Computed values

wurtzite GaN (P63mc), In on Ga's site next to Li on Ga's site, charge -1, spin 1/2, about Cs symmetry by r2SCAN on HSE06 geometries -> summed spin population Σρ(Ga) -0.03 electrons, summed spin population Σρ(In) 0.00 electrons, summed spin population Σρ(Li) 0.02 electrons, summed spin population Σρ(N) 1.01 electrons
monoclinic Ga₂O₃, osmium-for-gallium substitution (Os_Ga), charge +1, spin 1, on the Ga site with 6 O at a mean 2.00 Å, about Cs symmetry by DD-PBE0 on HSE06 geometries -> summed spin population Σρ(Ga) 0.03 electrons, summed spin population Σρ(O) 0.46 electrons, summed spin population Σρ(Os) 1.51 electrons